First-principles data

Formula; Symmetry; Case; Theory; Electron affinity [eV]
BaCaCuF6; Imma; (010) surface, ending in half a plane of F over BaCaF2, from the bulk band edges; r²SCAN; 4.85
La₄Ga₆O₁₅; Ima2; (100) slab, terminated by half a plane of O over La₂Ga₂O₅, from the bulk band edges; r²SCAN; 2.84
SrCu₂O₃; Cmmm; (101) slab, terminated by SrCu₂O₃ over SrCu₂O₃, from the bulk band edges; HSE; 1.81
patronite vanadium tetrasulfide; -; (111̄) slab, terminated by 2 S over S, from the bulk band edges; r2SCAN+rVV10; 3.87
delafossite copper scandium oxide; R3̄m; (011̄5) slab, terminated by half a plane of Cu over ScO₂, from the bulk band edges; HSE; 1.56
AuIn₅Te₈; C2; (100) slab, terminated by InTe₂ over Te, from the bulk band edges; HSE; 4.16
Ba₂RuF₈; C2/m; (110) slab, terminated by F over Ba, from the bulk band edges; HSE; 3.86
TlFe2S3; P21/m; (100) surface, ending in S over Tl, from the bulk band edges; HSE; 3.63